Crystal; System; Theory; Remark; ¹¹⁵In quadrupolar coupling constant C_Q [MHz]; η (EFG)
amorphous 2:1:2 indium-gallium-zinc oxide; "In atom (neighbours O at 2.09, 2.17, 2.18, 2.21, 2.34 and 2.54 Å; nearest metal Zn at 3.07 Å; 3.59 Å from the defect) at an O vacancy (charge +2; the missing O was bonded to 2 In and 2 Zn; nearest metals In at 2.4 Å, Zn at 2.7 Å, In at 2.8 Å, Zn at 3.2 Å and In at 3.6 Å)"; LAK on r2SCAN geometries; "such values missed their lab check, which had only other elements; a learned potential made the glass; includes a lasting rearrangement of the glass"; 280; 0.71